Simulation summary

Formula & Space group & Case & Theory & Remark & Result \\
\hline
V2C (vanadium carbide) & P-3m1, no. 164 & - & DFT-PBEsol & - & near-Fermi-level density of states (DOS, window half-width ≈ 0.2 eV) 0.518 states/eV per atom \\
Hf3SiN4 & Pm-3m, no. 221 & - & PET-OMat-S (machine-learned potential) & - & bulk modulus B_0 220 GPa \\
intermetallic WMoCuAl5 & P4/mmm, no. 123 & - & DFT-r2SCAN & without LO-TO splitting & highest-frequency Γ mode without LO–TO splitting 400 cm^-1 \\
antifluorite Li2Te & Fm-3m & +2.4% uniaxial strain along [111] & DFT-PBEsol & - & Poisson's ratio (Voigt–Reuss–Hill average) 0.210; v_L (polycrystal) 3.810 km/s; speed of sound (shear waves, polycrystal) 2.309 km/s; Debye temperature Θ_D from the average sound velocity 268.4 K \\